First-principles data

Formula, Space group, System, Method, Remark, Magnetic moment [μB per atom]
CaFe2Si2, I4/mmm, +1% uniaxial strain along [100], GGA-PBEsol, -, 0.26
Mn₃PtB₂, Fmm2, -, r2SCAN-L, -, 1.37
Ni₄CuRh₃, P4/mmm, in the unit cell of Rh₃CuAl₄, MS1, -, 0.39
Pt₄CoFeTa₂, Cmmm, -, vdW-DF-cx, -, 0.42
MoNa₂F₅, P4/mmm, -, DSH, not the ground state, 0.38
Mo₃S₄Se₂, Cm, in the unit cell of Hf₃S₄Se₂, vdW-DF-cx, -, 0.13
Ti₃Ta₂C₂N₃, P3m1, in the unit cell of Ta₂Mo₃C₂N₃, HSE, -, 0.19
VF₂Cl₂, P2/c, under 4.5 GPa pressure, optB86b-vdW, -, 0.20